Nb6Rh5Ir in No. 71 was studied in r2SCAN, where its nearest-neighbour Nb–Rh distance equals 2.78 Å and its nearest-neighbour Nb–Ir distance equals 2.79 Å.

Within r2SCAN, KCO in No. 139 is found to have a nearest-neighbour C–C distance of 1.23 Å, a nearest-neighbour C–O distance of 1.30 Å and a nearest-neighbour K–O distance of 2.63 Å.

Within r²SCAN+rVV10, YVSeS3 in No. 2 is found to have a nearest-neighbour V–S distance of 2.15 Å, a nearest-neighbour V–Se distance of 2.23 Å and a nearest-neighbour Y–S distance of 2.77 Å.

FeCo7 in No. 69 was studied in r2SCAN, where its nearest-neighbour Co–Co distance equals 2.46 Å and its nearest-neighbour Fe–Co distance equals 2.49 Å.